Simulation summary

With r²SCAN with semicore states, we obtain for an In atom (bonded to 5 O at 2.00 to 2.25 Å) in amorphous In-Ga oxide (In:Ga = 3:1) (defect-free, quenched sample 5) (remark: such values missed their lab check, which had only other elements; a learned potential made the glass) a ¹¹⁵In quadrupolar coupling constant C_Q of 353 MHz.
Calculations on an In atom (bonded to 5 O; 3.84 Å from the defect) at interstitial H (charge -1; as H on metal; nearest metals In at 1.7 Å, In at 2.2 Å, In at 2.6 Å, In at 2.8 Å and In at 2.9 Å) in non-crystalline In2O3 with LAK on r²SCAN geometries (remark: such values missed their lab check, which had only other elements; a learned potential made the glass; usually not the lowest form at this charge) yield a ¹¹⁵In quadrupolar coupling constant C_Q of 256 MHz.
With LAK on r²SCAN geometries, we obtain for an In atom (neighbours O at 2.07, 2.07, 2.08, 2.09 and 2.18 Å; nearest metal Zn at 3.22 Å; 2.63 Å from the defect) at interstitial H (charge +1; as a hydroxyl; nearest metals Zn at 2.4 Å, In at 2.6 Å, In at 2.7 Å, In at 2.7 Å and Zn at 3.0 Å) in non-crystalline In-Zn oxide of metal composition In:Zn = 2:1 (remark: such values missed their lab check, which had only other elements; a learned potential made the glass; includes a lasting rearrangement of the glass) a ¹¹⁵In quadrupolar coupling constant C_Q of 170 MHz and a η (EFG) of 0.63.
With LAK on r²SCAN geometries, we obtain for an In atom (bonded to 6 O; 3.75 Å from the defect) at an O vacancy (charge +2; the missing O was bonded to 2 In and 1 Ga; nearest metals Ga at 2.0 Å, In at 2.3 Å, In at 2.6 Å, Ga at 2.9 Å and Ga at 3.7 Å) in non-crystalline In-Ga oxide of metal composition In:Ga = 2:1 (remark: such values missed their lab check, which had only other elements; a learned potential made the glass) a ¹¹⁵In quadrupolar coupling constant C_Q of -226 MHz.
Calculations on an In atom (bonded to 5 O at 2.03 to 2.42 Å) in amorphous In-Ga-Zn-O (In:Ga:Zn = 10:1:1) (defect-free, quenched sample 6) with LAK on r²SCAN geometries (remark: such values missed their lab check, which had only other elements; a learned potential made the glass) yield a ¹¹⁵In quadrupolar coupling constant C_Q of -326 MHz.
Calculations on an In atom (with a share of the trapped electrons; neighbours O at 2.17, 2.21, 2.22, 2.23 and 2.30 Å; nearest metal Ga at 2.84 Å; 1.88 Å from the defect) at an O vacancy (charge 0; the missing O was bonded to 1 In and 2 Ga; nearest metals Ga at 1.5 Å, In at 1.9 Å, Ga at 2.4 Å, Ga at 3.3 Å and Ga at 3.7 Å) in amorphous In-Ga-Zn-O (In:Ga:Zn = 2:3:1) with HSE06 on r²SCAN geometries (remark: such values missed their lab check, which had only other elements; a learned potential made the glass; the sign means little, as η is near 1) yield a ¹¹⁵In quadrupolar coupling constant C_Q of 100 MHz and a η (EFG) of 0.97.
Calculations on an In atom (bonded to 4 O; to 6 O without the defect; 3.59 Å from the defect) at an O vacancy holding two H (charge 0; as two H on metals; the missing O was bonded to 2 In and 2 Ga; nearest metals Ga at 1.6 Å, Ga at 1.9 Å, In at 2.9 Å, In at 3.4 Å and In at 3.5 Å) in amorphous In-Ga-Zn oxide (In:Ga:Zn = 3:2:1) with r2SCAN (remark: such values missed their lab check, which had only other elements; a learned potential made the glass; includes a lasting rearrangement of the glass) yield a ¹¹⁵In quadrupolar coupling constant C_Q of 249 MHz and a η (EFG) of 0.25.